{"formula": "w-AlN", "case": "Si–Li complex (SiAl–LiAl), charge -1, C1 symmetry", "xc": "r2SCAN meta-GGA", "smallest bond length r(Si–N) at the defect centre [Å]": 1.707, "total spin moment m_spin [Bohr magnetons]": 0}